With r²SCAN+rVV10, we obtain for ScTlK2Cl6 in R3 a conduction-band effective mass parallel to the ab plane of 3.7 m0 and a conduction-band effective mass along c of 3.4 m0.

Calculations on CsLaFeZr6Cl18 in P-31c with r²SCAN+rVV10 yield a conduction-band effective mass along c of 2.8 m0.

With r²SCAN, we obtain for OsRb2O2F4 in C2/m a me* along b of 4.4 m0, an electron effective mass along a of 14 m0 and a conduction-band effective mass along c of 18 m0.

Calculations on HoH2Br in R-3m with r²SCAN+rVV10 yield a conduction-band effective mass parallel to the ab plane of 0.75 m0 and a conduction-band effective mass along c of 0.98 m0.

Calculations on zinc molybdenum oxide (ZnMoO4) in P21/c with r²SCAN yield a me* along b of 1.3 m0, an electron effective mass me* at 5° from c of 2.7 m0 and an effective electron mass at 5° to the a* axis of 12 m0.

Calculations on BaAg2Se2 in C2/c with r²SCAN+rVV10 yield a me* along b of 0.17 m0, an effective electron mass at 5° to the a* axis of 0.28 m0 and an electron effective mass me* at 5° from c of 0.63 m0.

With r²SCAN+U, we obtain for MnLi3F5 in P-1 an electron effective mass at 13° from [101] of 0.75 m0, an effective electron mass along a direction 12° from [010] of 0.78 m0 and an effective mass of electrons at an angle of 23° to the crystallographic a axis of 0.87 m0.

Calculations on Fe2KS2 in I4/mmm with r²SCAN yield a conduction-band effective mass parallel to the ab plane of 3.6 m0 and a conduction-band effective mass along c of 5.8 m0.

With r²SCAN, we obtain for IrRh2K3Se6 in C2/m an electron effective mass along a of 0.33 m0, a me* along b of 0.35 m0 and an electron effective mass perpendicular to the ab plane of 0.62 m0.

Calculations on Ba2SrTi3O9 in Cmm2 with r²SCAN yield an electron effective mass along a of 0.47 m0, a me* along b of 0.48 m0 and a conduction-band effective mass along c of 11 m0.

Calculations on C16H10ClNO2 in P-1 with r²SCAN+rVV10 yield an effective mass of electrons at an angle of 4° to the crystallographic a axis of 6.1 m0 and an electron m* at 13° relative to the a–b plane normal of 10 m0.

Calculations on PdSrBaO3 in C2/m with r²SCAN yield a me* along b of 0.17 m0, an electron m* at 3° relative to the a–b plane normal of 7.2 m0 and an effective mass of electrons at an angle of 3° to the crystallographic a axis of 10 m0.

Calculations on MnIn2HfO6 in R3 with r²SCAN+U yield a conduction-band effective mass parallel to the ab plane of 0.33 m0 and a conduction-band effective mass along c of 0.35 m0.

Calculations on AlGaCu2S4 in I-4 with r²SCAN yield a conduction-band effective mass parallel to the ab plane of 0.24 m0 and a conduction-band effective mass along c of 0.24 m0.

Calculations on Rb2ZnSe2O6 in R-3m with r²SCAN yield a conduction-band effective mass parallel to the ab plane of 0.43 m0 and a conduction-band effective mass along c of 2.1 m0.

With r²SCAN, we obtain for CaB3O4(OH)3·H2O in P21 a me* along b of 0.54 m0, an electron effective mass at 14° from [10−1] of 0.58 m0 and an electron effective mass at 8° from [101] of 0.63 m0.

Calculations on Sr2P2Se6 in P21/c with r²SCAN+rVV10 yield an effective electron mass at 26° to the a* axis of 0.62 m0, an electron effective mass me* at 26° from c of 2.5 m0 and a me* along b of 3.1 m0.

Calculations on C10H6N2O2 in P-1 with r²SCAN+rVV10 yield an effective electron mass at 22° to the a* axis of 1.1 m0, an electron effective mass m* along a direction tilted 18° from the reciprocal axis b* of 3.8 m0 and an electron effective mass me* at 17° from c of 20 m0.

Calculations on HgInUCl6 in P-31c with r²SCAN+rVV10 yield a conduction-band effective mass parallel to the ab plane of 19 m0 and a conduction-band effective mass along c of 41 m0.

Calculations on Ti4ScBiBa4O15 in Cmmm with r²SCAN yield a conduction-band effective mass along c of 0.63 m0, an electron effective mass along a of 2.8 m0 and a me* along b of 6.9 m0.

With r²SCAN, we obtain for Ga3Ba2Te6O16F5 in P4/mbm a conduction-band effective mass parallel to the ab plane of 0.41 m0.

With r²SCAN+rVV10, we obtain for C9H24CoNP2S in P-1 an effective electron mass along a direction 7° from [010] of 1.3 m0, an effective electron mass at 18° to the a* axis of 1.6 m0 and an electron effective mass perpendicular to the ab plane of 46 m0.

With r²SCAN+rVV10, we obtain for SrBa2S3 in P-3m1 a conduction-band effective mass parallel to the ab plane of 0.44 m0 and a conduction-band effective mass along c of 0.45 m0.

With r²SCAN, we obtain for FeRb2Te3O12 in R-3m a conduction-band effective mass parallel to the ab plane of 1.5 m0 and a conduction-band effective mass along c of 2.4 m0.